Calculated properties

We ran r²SCAN+rVV10 on a rhombohedral Bi<sub>4</sub>CuSnIr<sub>7</sub>Se<sub>11</sub>(01-12) slab [R3, rhombohedral] and found that its γ<sub>surf</sub> is 1.07 J/m2.

When an orthorhombic La<sub>3</sub>InPo<sub>6</sub>(021) slab [Cmc2<sub>1</sub>, orthorhombic] is calculated with DFT (r2SCAN), the γ<sub>surf</sub> is 0.33 J/m2.

We ran DFT-PBEsol on a trigonal Fe<sub>3</sub>CoSi<sub>4</sub>(2-1-11) slab [P3, trigonal] and found that its γ<sub>surf</sub> is 2.71 J/m2.

We ran DFT (r2SCAN) on the (100) surface of Fe3Pt [Immm] and found that its γ<sub>surf</sub> is 2.31 J/m2.

When a cubic MgPt<sub>6</sub>Al(331) slab [Fm-3m, cubic] is calculated with DFT (r2SCAN), the γ<sub>surf</sub> is 1.94 J/m2.

We ran r²SCAN+rVV10 on a hexagonal Nd(OH)<sub>3</sub>(10-10) slab and found that its γ<sub>surf</sub> is 0.57 J/m2.

We ran r²SCAN+rVV10 on a monoclinic Tl<sub>5</sub>SrTiVS<sub>8</sub>(10-1) slab [P2<sub>1</sub>, monoclinic] (remark: perhaps lowered by a distortion) and found that its γ<sub>surf</sub> is 0.28 J/m2.

When a rhombohedral Mg<sub>2</sub>BeN<sub>2</sub>(10-11) slab [R-3m, rhombohedral] is calculated with DFT (r2SCAN), the γ<sub>surf</sub> is 1.03 J/m2.